permingeatite (Cu3SbSe4) was studied in OFR2, where its C33 equals 83.6 GPa, its C44 equals 30.2 GPa and its C66 equals 28.0 GPa. Within r²SCANh, cubic CeO2 is found to have a C33 of 388 GPa, a C44 of 56.3 GPa and a C66 of 56.3 GPa. When it is measured, the C44 is 60 GPa (fluorite, single crystal, 298 K). FeNbSb half-Heusler was studied in B3LYP, where its C33 equals 323 GPa, its C44 equals 63.0 GPa and its C66 equals 63.0 GPa. Within LAK, zinc-blende GaSb (space group F-43m) is found to have a C33 of 84.2 GPa, a C44 of 45.1 GPa and a C66 of 45.1 GPa. Experimentally, GaSb (F-43m) has a C44 of 43.22 GPa (zinc blende, single crystal, 296 K, ultrasound). Within LAK, Ca2N (space group R-3m, #166) is found to have a C33 of 58.7 GPa, a C44 of 3.1 GPa and a C66 of 40.2 GPa. rock salt MgS (space group Fm-3m, #225) was studied in rVV10, where its C33 equals 137 GPa, its C44 equals 55.3 GPa and its C66 equals 55.3 GPa. A15 Nb3Sn was studied in PBE0, where its C33 equals 189 GPa, its C44 equals 8.2 GPa and its C66 equals 8.2 GPa. Experimentally, it has a C44 of 39.6 GPa (single crystal, 300 K, 24.5 at.% Sn, ultrasonic). rock-salt RbF (space group Fm-3m) was studied in rVV10, where its C33 equals 70.3 GPa, its C44 equals 9.7 GPa and its C66 equals 9.7 GPa. As measured, RbF (Fm-3m) has a C44 of 9.1 GPa (rock salt, single crystal).